Crystal, Case, Method, Remark, ΔRA relative to the clean boundary [fΩ m²], Specific resistance [fΩ m²], Mean reflection coefficient for electrons [%], "Area-normalised Landauer conductance, G/A [×10¹⁵ S/m²]"
S in bcc Mo (at the Σ7 (321)[-111] STGB), "interstitial solute, 1.08×10¹⁴ atoms/cm²", LAK + Landauer transport, the same calculation in r2SCAN missed its lab check on pure metals' clean boundaries; may not be converged, 0.045, 0.847, 49.3, 0.5817
Si at the Σ7 (21-30) symmetric tilt boundary about [0001] in hcp Ru, "substitutional at Ru site, 1.64 solute atoms/nm²", PBEsol + Landauer transport, the same calculation in r2SCAN missed its lab check on pure metals' clean boundaries; the solute changed the boundary's structure; may not be converged, 0.109, 0.689, 50.1, 0.7278
Ag at the Σ5 (310)[001] symmetric tilt grain boundary in fcc Cu, "substituting for Cu, 2.47 solute atoms per nm²", r2SCAN + Landauer transport, this method missed its lab check on pure metals' clean boundaries, 0.016, 0.169, 16.2, 0.9589
RuAl (CsCl structure) Σ3 (112)[1-10] STGB containing Ru substituted for Al, GB solute coverage = 4.59 atoms nm⁻², r2SCAN + Landauer transport, this method missed its lab check on pure metals' clean boundaries; may not be converged, 2.17, 2.82, 79.4, 0.2814
Cl at the Σ3 (112)[1-10] symmetric tilt grain boundary in fcc Ir, "substituting for Ir, 5.52 solute atoms per nm²", r2SCAN + Landauer transport, this method missed its lab check on pure metals' clean boundaries; may not be converged, 0.256, 0.831, 62.4, 0.7517
F at the (221)[1-10] Σ9 STGB of fcc Rh, "substitutional at Rh site, 4.62 solute atoms/nm²", r2SCAN + Landauer transport, this method missed its lab check on pure metals' clean boundaries; the solute changed the boundary's structure; may not be converged, 0.177, 0.582, 56.8, 0.9761